DFT results

With DFT-PBEsol, we obtain for a (1 0 0)-oriented LaTiAlGe$_{2}$ surface (I-4m2) (4.1 Å film) a specific surface energy of 1.43 J/m^2.
With DFT (r2SCAN), we obtain for Mg$_{2}$Rh$_{3}$In (P4/mmm) a volume of 15.3 Å³ per atom.
Calculations on the (100) surface of Ag4Cu3 (I4mm) (5.6 Å film) with EAM (force field) (remark: doubtful: the cells may differ in a second way, such as a distortion that only some of them made, so their differences needn't come from the stated change) yield a specific surface energy of 1.06 J/m^2.
With DFT (r2SCAN), we obtain for the (10-10) surface of RuIr (P-3m1) (4.7 Å film) a specific surface energy of 2.76 J/m^2.
Calculations on a neutral arsenic-on-phosphorus antisite defect in ordered InP$_{0.25}$As$_{0.75}$ (Pmn2$_{1}$) (32-atom cell, from the pure elements) with DFT-PBEsol yield a defect formation energy of 0.02 eV.
Calculations on Ta substituting for W in C14 Be2W (P63/mmc) (1 in 12) with revTPSS (remark: doubtful: it includes the strain energy of another functional's geometry) yield a substitutional energy of 0.25 eV.
With DFT-PBEsol, we obtain for a neutral I vacancy (site 2 of 2) in RbScTl2I6 (R3) (30-atom cell, from the pure elements) a defect formation energy of 2.61 eV.
With MVS, we obtain for a (001) thin film of ordered Sc$_{0.6}$Ga$_{0.4}$N (about 8 Å thick ({110} on the underlying cubic axes), with Sb for the outermost N) an E$_{vac}$ − E$_{F}$ of 4.91 eV.
With DFT (r2SCAN), we obtain for a neutral missing lithium atom in LiMgCl$_{2}$Br (P2$_{1}$/m) (30-atom cell, from the pure elements) a defect formation energy of 4.89 eV.
Calculations on a sodium dopant on a tantalum site (site 2 of 2) in 4Hb-TaSe$_{2}$ (25% Na) with r2SCAN+rVV10 yield an electronic density of states near the Fermi level (within about 0.4 eV) of 0.562 states/eV per atom.
Calculations on a (0 1 0)-oriented Ag$_{5}$In$_{2}$Sn$_{2}$ surface (P-1) (15.2 Å film) with DFT (r2SCAN) yield an electronic density of states near the Fermi level (within about 0.2 eV) of 0.306 states/eV per atom.
Calculations on a (10-10)-oriented YSc$_{2}$Pd$_{4}$In surface (R-3m) (6.7 Å film) with DFT-PBEsol yield a specific surface energy of 1.43 J/m^2.